Computed values

Calculations on a Zn atom (bonded to 4 O; 3.97 Å from the defect) at an O vacancy (charge 0; the missing O was bonded to 1 Ga and 2 Zn; nearest metals Ga at 1.4 Å, Zn at 1.6 Å, Zn at 2.2 Å, Ga at 3.1 Å and Ga at 3.5 Å) in amorphous Ga-Zn oxide (Ga:Zn = 1:1) with r2SCAN (remark: such values missed their lab check; a learned potential made the glass) yield a ⁶⁷Zn quadrupolar coupling constant C_Q of 19.7 MHz and a quadrupolar asymmetry parameter ηQ of 0.70. With DD-RSH-CAM, we obtain for Se on P's site in zinc-blende InP [F-43m] (remark: this method missed its lab check) a highest stable charge q of 1 e and a lowest stable charge state of 0.00 e. Calculations on C on Al's site next to interstitial H in alpha-Al2O3 [R-3c] (charge -1, spin 1/2, about C1 symmetry, nucleus: O with 3 Al at 1.75 to 1.83 Å, 2.31 Å from the atom with the most spin) with HSE06 (remark: this charge is never the stable one) yield a ¹⁷O A-tensor eigenvalue of smallest magnitude of -31.2 MHz, a principal component of A(¹⁷O) with the second-largest magnitude of -31.4 MHz, a ¹⁷O HFC principal value Aii (greatest in magnitude) of -62.7 MHz and an A_iso^core(¹⁷O) of 7.71 MHz. Calculations on ZrO2 in the polar orthorhombic Pca2_1 phase ((111) film, -1% biaxial strain, single domain, axis 1 = long axis, axis 3 ∥ P (fluorite reference)) with r2SCAN (remark: not checked against measurements) yield a stiffness coefficient C44 of 88 GPa, a stiffness coefficient C55 of 91 GPa and a stiffness coefficient C66 of 128 GPa. With ωB97M-V//ωB97X-D3(BJ), we obtain for gaseous SiH3F (name: fluorosilane) an E⁺(R_cation) − E⁺(R_neutral) for a cation made of weakly interacting fragments of -1.47 eV. Calculations on Cu [Fm-3m] (under a constant hydrostatic pressure of 4 GPa, in tension along [100], other stresses relaxed, stress and strain counted from the hydrostatic state) with r2SCAN yield a transverse strain ε_[010] under an applied tensile strain of 1% of -0.4 %, a transverse strain ε_[010] under an applied tensile strain of 2.5% of -1.0 %, a transverse strain ε_[010] under an applied tensile strain of 5% of -1.9 % and a transverse strain ε_[010] under an applied tensile strain of 7.5% of -2.6 %. Calculations on GaN in the NaCl (B1) structure containing 8.33% magnesium and 8.33% silicon on the metal sites (unstressed, disorder represented by a single Ga40Mg4Si4N48 quasirandom cell) with r²SCAN+rVV10 yield a unit-cell volume per cation site of 18.43 Å³. With r2SCAN, we obtain for the Σ7 (321)[-111] symmetric tilt grain boundary in fcc Au a r_max of interstitial sites (site centre to nearest nucleus) of 2.30 Å. Calculations on a surface Ge atom (bonded to 3 Ge, and to Si of the adsorbate; 0.5 Å below the adsorbate-free surface's top heavy atom) beside reacted SiHCl3 (split into Cl2HSi (on Ge) and Cl (on Ge)) on Ge(100)-p(2×2) (clean, buckled dimers) (surface coverage 0.78 nm⁻²) with PBEsol ΔSCF on r²SCAN+rVV10 geometries (remark: its lab check passed, but had no case like this; a 3p hole stands in for the 3d one; other products may be lower) yield an EB(Ge 3d5/2) (adsorbate-free surface E_vac = 0, calibrated to one experimental line) of 33.91 eV and a Ge 3d5/2 chemical shift referenced to the substrate's own Ge 3d5/2 line of 0.09 eV. With r²SCAN molecular dynamics, we obtain for a primary Si recoil in silicon (Si) [Fd-3m] (T = 0 K, 144 atoms, CN = 4 (Si), initial velocity along [-0.33 -0.95 -1], 49° off the PKA→bonded neighbor vector, impact parameter b = 0.9 Å to Si 3.7 Å ahead) (remark: not checked against measurements; may be too low, as the damage wasn't relaxed; from the kinematics of one head-on collision with a free atom) a kinematic threshold energy Eth of incident H ions for any lasting lattice damage of 85.2 eV, a kinematic threshold energy Eth of incident He ions for any lasting lattice damage of 26.1 eV, a kinematic threshold energy Eth of incident B ions for any lasting lattice damage of 14.2 eV, a kinematic threshold energy Eth of incident F ions for any lasting lattice damage of 11.8 eV, a kinematic threshold energy Eth of incident Ar ions for any lasting lattice damage of 11.8 eV and a kinematic threshold energy Eth of incident As ions for any lasting lattice damage of 14.4 eV. With HSE06-D3(BJ)//r²SCAN+rVV10, we obtain for the reaction O-Si(nPr)Cl2* + H2O + H2O → O-Si(nPr)Cl(OH)* + HCl + H2O (co-reactant's ligand exchange; following O-H* + Si(nPr)Cl3 → O-Si(nPr)Cl2* + HCl; the grafted Si is bonded to one O of the surface) on hydroxylated (101) surface of α-cristobalite SiO2, 4.9 OH nm⁻², all single silanols (surface supercell of 1.63 nm²) (remark: r2SCAN+rVV10 missed its lab check on barriers; a higher saddle may lie on the way; a lower path may exist) an activation energy from the adsorbed state of 0.95 eV, an apparent activation energy (TS relative to the separated reactants) of -0.20 eV, a backward barrier from the adsorbed products of 0.79 eV and an overall activation energy, largest rise from any state to a later one, with desorption included of 0.98 eV. Calculations on gaseous As(OH) (name: hydroxoarsenic) with PBE0-D3(BJ)//ωB97X-D3(BJ) (remark: not checked against measurements) yield an IE_v of 8.63 eV, an adiabatic ionization potential of 8.47 eV, an electron affinity (vertical) of 0.64 eV, an adiabatic electron affinity of 0.75 eV and an anion vertical detachment energy of 0.84 eV. Calculations on a Ga dangling bond (backed by three N) near the interface of SiO2 on the polar faces of GaN (0.7 Å into the GaN from interface 1, the Ga face, (0001), of GaN against SiO2, total charge 0, reaction: Ga• + H2O → Ga-OH + H) with HSE06 (remark: one path at one site in one model; the dangling bond's spin starts on another atom; the released atom ends up bonded, not free; not checked against measurements) yield an EIS − E(DB⁰) − E(H2O, gas) of -1.25 eV. With r2SCAN, we obtain for an O atom (bonded to 1 In, 1 Ga and 1 Zn; 3.65 Å from the defect) at an O vacancy holding one H (charge +1; as H on metal; the missing O was bonded to 2 Ga and 2 Zn; nearest metals Zn at 1.7 Å, Ga at 1.7 Å, Ga at 2.3 Å, Zn at 2.6 Å and Zn at 3.6 Å) in InGaZnO4 in the amorphous phase (remark: such values missed their lab check; a learned potential made the glass) a ¹⁷O quadrupole coupling C_Q (eQV_zz/h) of 4.90 MHz and a quadrupolar asymmetry parameter ηQ of 0.47. With ωB97X-D3(BJ), we obtain for gaseous AlH3(NHMe2) (name: (dimethylamine)trihydridoaluminium) a Hirshfeld atomic charge of Al of 0.26 e, a Hirshfeld atomic charge of each terminal H bound to the Al centre of -0.20 e and a Hirshfeld charge on the dimethylamine ligand of 0.34 e. Calculations on the aqueous deprotonation with ligand loss [Mg(HO2)(H2O)5]⁺ → [Mg(HO2)(OH)(H2O)3] + H2O + H⁺ (ligand, in any protonation state: peroxide) with r²SCAN-D4/SMD//B3LYP-D4 with no outer waters and a literature proton hydration energy (remark: the same calculation in ωB97M-V/SMD missed its lab check; the method's mean absolute error on like measurements is 4.0 log units) yield an acid dissociation exponent at 25 °C of 14.0.